compound  case  method  remark  result
α-cristobalite SiO₂(101) surface with 4.9 single silanol groups per nm²  C atom (in C2H6ClSi; bonded to 3 H and Si; one of 2 alike) of the adsorbed product of the step O-H* + SiMe3Cl → O-SiMe2Cl* + CH4, adsorbate coverage of 0.61 per nm²  HSE06 ΔSCF on r²SCAN+rVV10 geometries  its lab check passed, but had no case like this; the product may have lower forms  core-level C 1s binding energy (from the vacuum level of the adsorbate-free surface, calibrated to one measured line) 290.06 eV
Ru(0001) slab with an ordered (2×2) overlayer of O adatoms in threefold hcp positions (¼ monolayer)  C atom (bonded to 3 H and C; one of 2 alike) of intact adsorbed acetone, adsorbate coverage of 0.99 per nm²  PBEsol ΔSCF on r²SCAN+rVV10 geometries  -  core-level C 1s binding energy (from the Fermi level, calibrated to one measured line) 284.87 eV
bare RuAl(110)  C atom (in C6H15NSi; bonded to 3 H and C; one of 4 alike) of reacted SiH3(NiPr2) (split into C6H15NSi (on Al and Ru) and 2 × H (on Ru)), coverage 1.00 per nm²  RPBE ΔSCF on r²SCAN+rVV10 geometries  its lab check passed, but had no case like this; other products may be lower; the hole is probably overscreened in this small cell; a charge-transfer final state, so the main line may lie higher  core-level C 1s binding energy (from the Fermi level, calibrated to one measured line) 285.19 eV
OH-terminated amorphous HfO₂ (6.7 OH nm⁻²)  C atom (bonded to H, O and C, and to O of the surface) of intact adsorbed MeCHO, adsorbate coverage of 0.84 per nm²  r²SCAN ΔSCF on r²SCAN+rVV10 geometries  its lab check passed, but had no case like this; one small patch, and a learned potential made the glass; a bond of the surface opens  core-level C 1s binding energy (from the vacuum level of the adsorbate-free surface, calibrated to one measured line) 292.40 eV